{"compound": "ordered InP0.5As0.5", "space_group": "Cm, monoclinic", "system": "Se on the P site (site 1 of 4), sublattice concentration 1/8", "method": "HSE06", "remark": "doubtful: it includes the strain energy of another functional's geometry", "energy of substitution [eV]": 0.28}
{"compound": "TaPt(110) surface", "space_group": "P4/mmm, tetragonal", "system": "film thickness 9.9 Å", "method": "MACE-MPA-0 (machine-learned potential)", "E_surf [J m⁻²]": 2.43}
{"compound": "BaZnOS", "space_group": "Pca21, orthorhombic", "experimental value": "BaZnOS (orthorhombic): band gap 3.9 eV", "method": "DD-r2SCANH", "calculated largest gap near EF [eV]": 3.898, "calculated E_LUMO − E_HOMO [eV]": 3.898}
{"compound": "ZrNiCuAl(11-20) surface", "space_group": "P-6m2, hexagonal", "system": "film thickness 4.1 Å", "method": "HSE06", "calculated band gap [eV]": 0.00}
{"compound": "MnAg6Pt2", "space_group": "Immm, orthorhombic", "method": "PET-OMat-S (machine-learned potential)", "compression modulus [GPa]": 115}
{"compound": "CuI2Br(010) surface", "space_group": "P21/m, monoclinic", "system": "film thickness 11.9 Å", "method": "r2SCAN+D3(BJ)-ATM", "remark": "doubtful: a missing or small moment may come from starting with too little spin, or none", "work function [eV]": 6.61}
{"compound": "La4PdPtN4", "space_group": "Cmmm, orthorhombic", "method": "LAK", "remark": "doubtful: the gap is so narrow that the bands may be inverted", "hole eff. mass (directional harmonic avg.) [m₀]": 0.278}
{"compound": "Ru3FeGa2", "space_group": "P4/mmm, tetragonal", "system": "Cd on the Ga site, sublattice concentration 1/8", "method": "PBEsol+DMFT", "largest local d moment surviving at long times in the paramagnet [μB]": 2.494, "largest instantaneous d-shell magnetic moment [μB]": 2.755}
{"compound": "NaGeP(11-20) surface", "space_group": "P63mc, hexagonal", "system": "film thickness 3.6 Å", "method": "r2SCAN+rVV10", "ionization potential [eV]": 3.66}
{"compound": "TiMo2Ge6", "space_group": "C222", "system": "neutral Mo vacancy, 36-atom cell, from the pure elements", "method": "PBEsol", "defect formation energy [eV]": 1.90}
{"compound": "In2Ga5P6As", "space_group": "P1", "system": "neutral P vacancy (site 1 of 6), 42-atom cell", "method": "r2SCAN", "calculated largest gap near EF [eV]": 0.384, "calculated E_LUMO − E_HOMO [eV]": 0.000}
{"compound": "In2Ga2S3Se", "space_group": "R3m, rhombohedral", "system": "neutral S-site vacancy (site 2 of 3), supercell size: 32 atoms, reference: pure elements", "method": "LDA", "remark": "doubtful: it includes the strain energy of another functional's geometry", "defect formation energy [eV]": 2.48}
{"compound": "AgAlO2(100) surface", "space_group": "Pna21, orthorhombic", "system": "film thickness 10.7 Å", "method": "HISS+SOC", "CBM depth below vacuum [eV]": 3.83}
{"compound": "Sc3MnAl3Si2", "space_group": "P31m, trigonal", "method": "LDA", "remark": "not the ground state", "density of electronic states g(E) within roughly 0.4 eV on either side of the Fermi level [states/eV per atom]": 0.544, "spin polarisation of the electronic states near the Fermi level [%]": -43.04, "maximum spin magnetic moment on a single atom [μB]": 2.172}
{"compound": "CsRhSe2", "space_group": "P-3m1, trigonal", "method": "SevenNet-0 (machine-learned potential)", "isotropic shear modulus μ (Hill approximation) [GPa]": 17.87, "VRH Young's modulus [GPa]": 47.90, "single-crystal elastic constant C11 [GPa]": 87.71, "single-crystal elastic constant C12 [GPa]": 47.08, "single-crystal elastic constant C13 [GPa]": 30.40, "single-crystal elastic constant C33 [GPa]": 66.95}
{"compound": "Ru5AuGa6", "space_group": "Immm", "system": "(001) surface, 12.7 Å film", "method": "TM", "work function [eV]": 4.82}